amorphous HfO2 on amorphous SiO2, Hf atom (bonded to 1 H at 1.90 Å and 6 O at 1.98 to 2.50 Å; bonded to the added H; 3.5 Å into the amorphous HfO2 from the interface) at interstitial H (charge -1; 2.9 Å into the amorphous HfO2 from the interface) in a stack by PBEsol ΔSCF on HSE06 geometries (remark: atoms' shifts narrowly missed their lab check; one small model of the interface; includes a wider rearrangement of the stack; the frozen core made Hf's shifts 21% too large in test molecules) → defect-induced shift in the Hf 4f binding energy of the same atom -0.43 eV, initial-state term of ΔE_B(Hf 4f) relative to the same atom in the defect-free model -0.32 eV, contribution of final-state screening to the hafnium 4f XPS shift compared with the same atom without the defect -0.11 eV
HfO2 (amorphous) on MoS2 (monolayer), Hf atom (bonded to 6 O at 1.96 to 2.30 Å; 1.9 Å from the defect's centre; 2.2 Å into the amorphous HfO2 from the interface) at an O vacancy (charge +2; 1.1 Å into the amorphous HfO2 from the interface) in a stack by r2SCAN ΔSCF on HSE06+D3(BJ) geometries (remark: atoms' shifts narrowly missed their lab check; one small model of the interface; the defect has rebonded away from its first site; the frozen core made Hf's shifts 21% too large in test molecules) → Hf 4f chemical shift from the average binding energy in the bulk-like region of the amorphous HfO2 in the absence of the defect 0.69 eV
amorphous Al2O3 capped with amorphous HfO2, Hf atom (bonded to 8 O at 2.06 to 2.54 Å; 2.7 Å from the defect's centre; 3.0 Å into the amorphous HfO2 from the interface) at interstitial H (charge +1; 1.9 Å into the amorphous HfO2 from the interface) in a stack by PBEsol ΔSCF on HSE06 geometries (remark: atoms' shifts narrowly missed their lab check; one small model of the interface; includes a wider rearrangement of the stack; the frozen core made Hf's shifts 21% too large in test molecules) → Hf 4f chemical shift from the average binding energy in the bulk-like region of the amorphous HfO2 in the absence of the defect 0.38 eV, initial-state Hf 4f CLS vs. the mean line of the defect-free a-HfO2 interior 0.42 eV, core-hole relaxation contribution to the Hf 4f chemical shift vs. the defect-free a-HfO2 interior average -0.04 eV
amorphous InGa3Zn2O8 capped with amorphous HfO2, Hf atom (bonded to 5 O at 1.99 to 2.15 Å; 2.0 Å from the defect's centre; 0.6 Å into the amorphous HfO2 from the interface) at an O vacancy (charge 0; 2.0 Å into the amorphous HfO2 from the interface) in a stack by HSE06 ΔSCF (remark: atoms' shifts narrowly missed their lab check; one small model of the interface; this charge may be bound only by the small cell; the frozen core made Hf's shifts 21% too large in test molecules) → defect-induced shift in the Hf 4f binding energy of the same atom -0.89 eV